Q: What does GGA-PBE give for ScGaAl2N4 in P-42m (-1.6% biaxial strain in the (001) plane)?
A: The theoretical band gap is 2.87 eV.

Task: estimate the GGA-PBE result for B2 PtAl in Pm-3m (-1.5% biaxial strain in the (001) plane).
Answer: density of states within about 0.2 eV of the Fermi level 0.347 states/eV per atom, energy relative to the unstrained cell 0.728 meV/atom and mean in-plane stress, positive in tension -0.141 GPa